Calculated properties

Formula & Case & Functional & Remark & Result \\
\hline
SiO$_2$ glass of ordinary density modelled by the bond-switching method & one H2O molecule, at one cell's limiting aperture, a ring window of 8 Si and 8 O atoms, centered 1.98 Å from the closest atom of the undeformed glass, nearest contact H–O 1.60 Å & rev-vdW-DF2 on r2SCAN+rVV10 geometries & not checked against measurements; the glass is a bond-switching model & barrier to permeation (highest point of the easiest path through the glass, relative to the free gas) 0.59 eV; barrier to diffusion (highest point of the easiest path through the glass, relative to the lowest site) 1.08 eV \\
amorphous Si$_{36}$N$_{22}$C$_{28}$H$_{54}$ (SiCN:H, [H] = 39 at.%) & one NH3 molecule, diffusion bottleneck in a single cell, its center 1.9 Å from the closest atom of the guest-free glass, closest contact d(N–H) = 2.02 Å & r2SCAN on r2SCAN+rVV10 geometries & not checked against measurements; the glass is a bond-switching model & barrier to permeation (highest point of the easiest path through the glass, relative to the free gas) 0.45 eV; barrier to diffusion (highest point of the easiest path through the glass, relative to the lowest site) 0.83 eV \\
OSG (SiCOH) with one methyl group per three Si atoms (modeled as Si$_{30}$C$_{10}$O$_{55}$H$_{30}$) & one CO molecule, diffusion bottleneck in a single cell, its center 1.69 Å from the closest atom of the guest-free glass, closest contact d(O–H) = 2.41 Å & r2SCAN on r2SCAN+rVV10 geometries & not checked against measurements; the glass is a bond-switching model & barrier to permeation (highest point of the easiest path through the glass, relative to the free gas) 0.61 eV \\
amorphous SiC:H dielectric whose H atomic fraction is 42% (represented by Si$_{40}$C$_{44}$H$_{60}$) & one N2 molecule, diffusion bottleneck in a single cell, its center 1.63 Å from the closest atom of the guest-free glass, closest contact d(N–H) = 2.06 Å & rev-vdW-DF2 on r2SCAN+rVV10 geometries & not checked against measurements; the glass is a bond-switching model; the top is approximate, as no saddle converged & barrier to permeation (highest point of the easiest path through the glass, relative to the free gas) 1.28 eV; barrier to diffusion (highest point of the easiest path through the glass, relative to the lowest site) 1.21 eV \\
amorphous phase of Si$_4$O$_5$N$_2$ & one CH4 molecule, one amorphous cell, at its Si6N1O5 ring bottleneck, nearest atom 2.07 Å from the center in the gas-free matrix, minimum penetrant–matrix distance H–O 1.82 Å & r2SCAN+rVV10 & not checked against measurements; a learned potential made the glass & barrier to permeation (highest point of the easiest path through the glass, relative to the free gas) 3.33 eV; barrier to diffusion (highest point of the easiest path through the glass, relative to the lowest site) 3.34 eV; zero-point correction to the barrier to permeation 0.19 eV \\
borophosphosilicate glass with three B and two P to 14 Si (modelled as Si28B6P4O75) & one CO2 molecule, at one cell's bottleneck, in a ring of 6 Si, 2 B and 8 O atoms, centred 2.46 Å from the nearest atom of the undisturbed glass, closest contact O to O 2.51 Å & r2SCAN+rVV10 & not checked against measurements; the glass is a bond-switching model & barrier to permeation (highest point of the easiest path through the glass, relative to the free gas) 0.76 eV; barrier to diffusion (highest point of the easiest path through the glass, relative to the lowest site) 1.28 eV; zero-point correction to the barrier to permeation 0.05 eV \\
a-Si:H (10% H, H$_{12}$Si$_{108}$ cell) & one H2O molecule, bottleneck in one amorphous cell, ringed by 16 Si atoms, centred 1.42 Å from the closest atom of the unperturbed matrix, shortest contact d(H–H) = 1.39 Å & r2SCAN on r2SCAN+rVV10 geometries & not checked against measurements; a learned potential made the glass; for the intact gas, which may also react with the glass; one of the path's saddles is unconfirmed, so the barrier may be too low & barrier to permeation (highest point of the easiest path through the glass, relative to the free gas) 1.19 eV; barrier to diffusion (highest point of the easiest path through the glass, relative to the lowest site) 1.31 eV \\
Si$_{32}$P$_4$O$_{74}$ model of phosphosilicate glass with one phosphorus atom per eight silicon atoms & one He atom & r2SCAN on r2SCAN+rVV10 geometries & not checked against measurements; the glass is a bond-switching model & barrier to permeation (highest point of the easiest path through the glass, relative to the free gas, median over 5 cells) 0.25 eV; barrier to diffusion (highest point of the easiest path through the glass, relative to the lowest site, median over 5 cells) 0.25 eV \\
amorphous Si$_{46}$N$_{32}$C$_{26}$H$_{28}$ (SiCN:H, [H] = 21 at.%) & one NH3 molecule, at the diffusion bottleneck of one model cell, within a ring of 7 silicon, 5 carbon and 2 nitrogen atoms, centred 1.05 Å from the nearest atom of the undistorted glass, with a closest contact of 1.61 Å between H and H & rev-vdW-DF2 on r2SCAN+rVV10 geometries & not checked against measurements; the glass is a bond-switching model; for the intact gas, which may also react with the glass; one of the path's saddles is unconfirmed, so the barrier may be too low; a lower path may be missing & barrier to permeation (highest point of the easiest path through the glass, relative to the free gas) 2.55 eV; barrier to diffusion (highest point of the easiest path through the glass, relative to the lowest site) 2.82 eV \\
amorphous ZrO2 & one Kr atom & r2SCAN+rVV10 & not checked against measurements; a learned potential made the glass; may be too low, as a cell with no path isn't counted; in some cells a lower path may be missing, or one of the path's saddles is unconfirmed, so the barrier may be too low & barrier to permeation (highest point of the easiest path through the glass, relative to the free gas, median over 4 cells) 6.21 eV; barrier to permeation with zero-point energy (highest point of the easiest path through the glass, relative to the free gas, median over 4 cells) 6.24 eV; barrier to diffusion (highest point of the easiest path through the glass, relative to the lowest site, median over 4 cells) 4.19 eV; barrier to diffusion with zero-point energy (highest point of the easiest path through the glass, relative to the lowest site, median over 4 cells) 4.19 eV \\
silicon oxycarbide (amorphous, 9 at% C, 0 at% H, model formula Si$_{42}$C$_{10}$O$_{64}$) & one Ar atom, at one cell's limiting aperture, a ring window of 9 Si and 9 O atoms, centered 2.46 Å from the closest atom of the undeformed glass, nearest contact Ar–O 2.61 Å & r2SCAN on r2SCAN+rVV10 geometries & not checked against measurements; the glass is a bond-switching model & barrier to permeation (highest point of the easiest path through the glass, relative to the free gas) 0.74 eV; barrier to diffusion (highest point of the easiest path through the glass, relative to the lowest site) 0.83 eV \\
organosilicate glass (SiCOH) with CH2 as a quarter of its bridges (modelled as Si32C16O48H32) & one Cl2 molecule & PBE0-D3(BJ) on r2SCAN+rVV10 geometries & not checked against measurements; the glass is a bond-switching model; for the intact gas, which may also react with the glass; may be too low, as a cell with no path isn't counted; in some cells one of the path's saddles is unconfirmed, so the barrier may be too low & barrier to permeation (highest point of the easiest path through the glass, relative to the free gas, median over 2 cells) 2.34 eV; barrier to diffusion (highest point of the easiest path through the glass, relative to the lowest site, median over 2 cells) 2.82 eV \\